Computed values

| crystal | method | remark | result |
|---|---|---|---|
| Mo diffusion along the (21-31) twin boundary in hcp Ru | GGA-PBEsol | the same calculation in r2SCAN missed its lab check | activation energy for diffusion along [-12-1-3] (including any defect formation energy) 3.13 eV; activation energy including any defect formation (in the plane, perpendicular to [-12-1-3]) 3.53 eV; activation energy difference relative to bulk diffusion, along the easiest direction -2.42 eV; activation energy in the easiest direction minus the bulk value, plus the segregation energy -2.75 eV |
| volume diffusion of C in fcc Cu | RPBE | the same calculation in r2SCAN missed its lab check | E_a (diffusion, incl. any defect formation) 1.06 eV |
| volume diffusion of Cu in fcc Rh | r²SCAN | this method missed its lab check | E_a (diffusion, incl. any defect formation) 3.44 eV |